Calculated properties

zincblende SiGe, rhenium on the silicon site, an ordered alloy, charge +1, spin 1, about Td symmetry, nucleus: Si with 4 Ge at 2.40 Å, 7.85 Å from the atom with the most spin, mean of 12 alike by r2SCAN on HSE06 geometries (remark: the isotropic part lacks core polarization) => isotropic ²⁹Si hyperfine parameter A_iso -0.73 MHz, axial component b of the ²⁹Si hyperfine tensor (A∥ = a + 2b) 0.10 MHz
a-SiO2 with a low mass density, one NO molecule, at one cell's bottleneck, in a ring of 9 Si and 9 O atoms, centred 2.59 Å from the nearest atom of the undisturbed glass, closest contact O to O 2.72 Å, at the transition state by r2SCAN+rVV10 (remark: the glass is a bond-switching model; the search can miss sites where the gas takes an electron or reacts) => net AIM charge on the molecule -0.01 e, spin population on the molecule normalised to that of the free molecule 0.99, guest molecule bond length 1.164 Å, largest atomic displacement u_max (glass atoms only) 0.14 Å, strain energy stored in the glass 0.03 eV
HfO2 (hafnium oxide) in Pca2_1, fluorine–titanium defect pair (F(O)–Ti(Hf)), charge 0, spin 1/2, on the O site with 3 Hf at a mean 2.10 Å, about C1 symmetry, nucleus: O with 1 Ti at 2.09 Å and 3 Hf at 2.11 to 2.21 Å, 2.09 Å from the atom with the most spin by PBEsol on HSE06 geometries (remark: the electron may be partly the host's own) => isotropic ¹⁷O hyperfine constant A_iso 2.59 MHz, ¹⁷O anisotropic hfi parameter (A∥ − a)/2 -1.57 MHz, CQ(¹⁷O) -1.15 MHz, Voronoi spin population of the atom 0.005 electrons
Cu at the Σ11 (113)[1-10] symmetric tilt grain boundary in bcc Mo, one solute atom per 0.99 nm² by RPBE (remark: only its sign in r2SCAN was checked against measurements) => Rice-Wang strengthening energy per solute atom (positive = strengthening, negative = embrittling), solute in its most stable site on either fracture surface -0.58 eV
bare GaAs(111)A-(2×2), reaction Si2H6(g) → SiH3* + SiH3* (dissociative adsorption; SiH3 goes to the Ga atom and SiH3 to the As atom) at two bonded surface atoms (bare Ga and bare As), 1.66 nm² slab cell by RPBE//r2SCAN+rVV10 (remark: not checked against measurements) => adsorption energy before reaction (negative if bound) 0.27 eV, reaction energy ΔE, separated reactants → product 0.57 eV
otherwise clean GaP(001)(2×4) terminated by heterodimers, reaction AsH3(g) + Cl* → AsH2* + HCl(g) (exchange with a surface group; the molecule's H atom bonds to the surface group's Cl atom, and the rest of the molecule stays on the surface) at a surface Ga atom, with H bound to one P next to the site, in a cell of 2.36 nm² by r2SCAN+rVV10 => Δμz per cell (z outward, surface after the step minus surface before, any gaseous product removed) 0.25 e Å
Si (silicon) in Fd-3m, interstitial La in the core of the full 60° dislocation, Burgers vector 1/2⟨110⟩, line along ⟨110⟩, glide plane (111), core structure: glide set, with a 5/7 ring and its core atoms paired along the line, one defect per 15.4 Å of line by DFT-r2SCAN => nearest-neighbour distance of La in the bulk, charge state +1 2.91 Å, Löwdin charge of La in the bulk, charge state +1 0.60 e
amorphous InZnO_x (In/Zn = 1/5), O atom (bonded to 2 In and 2 Zn; 3.25 Å from the defect) at an O vacancy (charge 0; the missing O was bonded to 1 In and 3 Zn; nearest metals Zn at 1.7 Å, Zn at 1.7 Å, Zn at 1.7 Å, In at 2.5 Å and In at 3.4 Å) by LAK on r2SCAN geometries (remark: such values missed their lab check; a learned potential made the glass; the sign means little, as η is near 1) => ¹⁷O quadrupole coupling constant (C_Q) 1.67 MHz